First-principles data

Calculations on Fm-3m Pt(100) on Fm-3m LiH(100) with r2SCAN+rVV10 yield a smallest cross-interface atomic separation of 1.66 angstrom and a potential step due to the interface dipole of 4.14 eV. Calculations on the LiPb(11-20)/KZnF<sub>3</sub>(110) interface, fit 2 with r2SCAN+rVV10 yield a smallest cross-interface atomic separation of 1.73 angstrom and a potential step due to the interface dipole of 0.198 eV. Calculations on the TaTe<sub>2</sub>(20-1)/Sr<sub>4</sub>As<sub>2</sub>O(001) interface with r2SCAN+rVV10 yield a smallest cross-interface atomic separation of 3.31 angstrom and a potential step due to the interface dipole of 1.59 eV. Calculations on the TiGe<sub>2</sub>(111)/NaN<sub>3</sub>(11-20) interface, fit 2 with r2SCAN+rVV10 yield a smallest cross-interface atomic separation of 2.43 angstrom and a potential step due to the interface dipole of 0.495 eV. Calculations on the YB<sub>12</sub>(110)/ScPdSb(110) interface with r2SCAN+rVV10 yield a smallest cross-interface atomic separation of 2.20 angstrom and a potential step due to the interface dipole of -0.507 eV. Calculations on the Ca(100)/Ca<sub>3</sub>BN<sub>3</sub>(110) interface with r2SCAN+rVV10 yield a smallest cross-interface atomic separation of 2.37 angstrom and a potential step due to the interface dipole of 1.33 eV. With r2SCAN+rVV10, we obtain for the TaN(10-10) (P-6m2)/RbF(100) interface a smallest cross-interface atomic separation of 3.14 angstrom and a potential step due to the interface dipole of 1.75 eV. Calculations on the YPt<sub>3</sub>(100)/tetragonal BaTiO<sub>3</sub>(100) interface with r2SCAN+rVV10 yield a smallest cross-interface atomic separation of 2.52 angstrom and a potential step due to the interface dipole of -0.504 eV. With r2SCAN+rVV10, we obtain for the YPt<sub>3</sub>(100)/CuPN<sub>2</sub>(101) interface a smallest cross-interface atomic separation of 2.13 angstrom and a potential step due to the interface dipole of -0.969 eV. With r2SCAN+rVV10, we obtain for the Ag(100)/Sr<sub>2</sub>In<sub>2</sub>O<sub>5</sub>(100) interface a smallest cross-interface atomic separation of 2.20 angstrom. With r2SCAN+rVV10, we obtain for the TiW(100) [bcc (100)]/SrCO<sub>3</sub>(101) interface a smallest cross-interface atomic separation of 2.08 angstrom and a potential step due to the interface dipole of 2.12 eV. With r2SCAN+rVV10, we obtain for the AlAsO<sub>4</sub>(0001)/Si(111) interface a smallest cross-interface atomic separation of 1.74 angstrom. Calculations on the Ti<sub>3</sub>InN(100)/cubic GeTe(100) interface, fit 3 with r2SCAN+rVV10 yield a smallest cross-interface atomic separation of 2.50 angstrom and a potential step due to the interface dipole of -0.554 eV. With r2SCAN+rVV10, we obtain for the YH<sub>2</sub>(110)/Cu<sub>2</sub>SnS<sub>3</sub>(010) interface a smallest cross-interface atomic separation of 2.66 angstrom and a potential step due to the interface dipole of -3.55 eV. With r2SCAN+rVV10, we obtain for the Ag(111)/Ba<sub>3</sub>V<sub>2</sub>O<sub>8</sub>(0001) interface a smallest cross-interface atomic separation of 3.09 angstrom and a potential step due to the interface dipole of 1.92 eV. With r2SCAN+rVV10, we obtain for the TaMoN(001)/MnTe(11-20) interface a smallest cross-interface atomic separation of 3.05 angstrom and a potential step due to the interface dipole of -1.52 eV. With r2SCAN+rVV10, we obtain for the Cu(110)/InGaP<sub>2</sub>(100) [zincblende (110)] interface, fit 2 a smallest cross-interface atomic separation of 2.23 angstrom and a potential step due to the interface dipole of -0.440 eV. With r2SCAN+rVV10, we obtain for the MnAl(001)/CoAl<sub>2</sub>O<sub>4</sub>(110) interface, fit 2 a smallest cross-interface atomic separation of 2.04 angstrom and a potential step due to the interface dipole of -0.556 eV. With r2SCAN+rVV10, we obtain for the Ta(100)/MgTi<sub>2</sub>O<sub>5</sub>(001) interface a smallest cross-interface atomic separation of 2.01 angstrom and a potential step due to the interface dipole of -0.294 eV. Calculations on P6/mmm MgB2(0001) on Fm-3m ThO2(111) with r2SCAN+rVV10 yield a smallest cross-interface atomic separation of 1.53 angstrom and a potential step due to the interface dipole of 2.60 eV. Calculations on the Al(100)/hexagonal GaN(10-10) interface with r2SCAN+rVV10 yield a smallest cross-interface atomic separation of 1.90 angstrom and a potential step due to the interface dipole of -0.0519 eV. Calculations on the tetragonal MoO<sub>2</sub>(001)/cubic GeTe(100) interface, fit 2 with r2SCAN+rVV10 yield a smallest cross-interface atomic separation of 2.69 angstrom and a potential step due to the interface dipole of -0.452 eV. Calculations on the Ag(111)/SrCO<sub>3</sub>(001) interface, fit 2 with r2SCAN+rVV10 yield a smallest cross-interface atomic separation of 2.60 angstrom and a potential step due to the interface dipole of 1.34 eV. With r2SCAN+rVV10, we obtain for Fm-3m Pd(111) on Fd-3m ZnAl2S4(110), fit 2 a smallest cross-interface atomic separation of 2.24 angstrom and a potential step due to the interface dipole of 0.365 eV.